Calculated properties

1. RbGa(HPO3)2 in P63mc: r2SCAN shifted to the HSE06 gap refractive index at long wavelengths 1.60, electronic permittivity 2.57, refractive index at 589 nm 1.62, birefringence at long wavelengths 0.024, birefringence at 589 nm 0.024, Abbe number 72
2. AcNpO6H2 in #2: r2SCAN shifted to the HSE06 gap + spin-orbit coupling refractive index at long wavelengths 1.94, electronic permittivity 3.78, refractive index at 589 nm 2.00, birefringence at long wavelengths 0.242, birefringence at 589 nm 0.265, Abbe number 20
3. In2TlKCl8 in #82: r2SCAN+rVV10 shifted to the HSE06 gap refractive index at long wavelengths 1.78, electronic permittivity 3.15, refractive index at 589 nm 1.81, birefringence at long wavelengths 0.010, birefringence at 589 nm 0.010, Abbe number 29
4. PaTlCs2S4 in #10: r2SCAN+rVV10 shifted to the HSE06 gap refractive index at long wavelengths 2.29, electronic permittivity 5.25, refractive index at 589 nm 2.46, birefringence at long wavelengths 0.240, birefringence at 589 nm 0.337, onset of direct absorption at 1 per μm 2.65 eV
5. BiRbBr4 in #15: r2SCAN+rVV10 shifted to the HSE06 gap refractive index at long wavelengths 1.98, electronic permittivity 3.92, refractive index at 589 nm 2.07, birefringence at long wavelengths 0.049, birefringence at 589 nm 0.049, Abbe number 14
6. FeK3Se3 in #14: r2SCAN+rVV10 shifted to the HSE06 gap refractive index at long wavelengths 2.13, electronic permittivity 4.53, refractive index at 589 nm 2.39, birefringence at long wavelengths 0.104, birefringence at 589 nm 0.191, onset of direct absorption at 1 per μm 2.46 eV
7. LaMgON in Pca21: r2SCAN shifted to the HSE06 gap refractive index at long wavelengths 2.24, electronic permittivity 5.00, refractive index at 589 nm 2.37, birefringence at long wavelengths 0.088, birefringence at 589 nm 0.148, onset of direct absorption at 1 per μm 2.64 eV
8. RbH2PO4·H2O in P21/c: r2SCAN shifted to the HSE06 gap refractive index at long wavelengths 1.50, electronic permittivity 2.24, refractive index at 589 nm 1.51, birefringence at long wavelengths 0.017, birefringence at 589 nm 0.018, Abbe number 87
9. Ti2Y2O5S2 in #139: r2SCAN shifted to the HSE06 gap refractive index at long wavelengths 2.38, electronic permittivity 5.65, refractive index at 589 nm 2.50, birefringence at long wavelengths 0.041, birefringence at 589 nm 0.059, onset of direct absorption at 1 per μm 2.80 eV
10. MgTi2P3O12 in #167: r2SCAN+U shifted to the HSE06 gap refractive index at long wavelengths 2.78, electronic permittivity 7.72, refractive index at 589 nm 1.72, birefringence at long wavelengths 2.159, birefringence at 589 nm 0.375, onset of direct absorption at 1 per μm 0.47 eV
11. Cu2C4N2H4SI2 in P-1: r2SCAN+rVV10 shifted to the HSE06 gap refractive index at long wavelengths 2.22, electronic permittivity 4.94, refractive index at 589 nm 2.64, birefringence at long wavelengths 0.329, birefringence at 589 nm 0.730, onset of direct absorption at 1 per μm 2.09 eV
12. LiCoInF6 in P42nm: r2SCAN+U shifted to the HSE06 gap refractive index at long wavelengths 1.50, electronic permittivity 2.26, refractive index at 589 nm 1.51, birefringence at long wavelengths 0.028, birefringence at 589 nm 0.029, Abbe number 68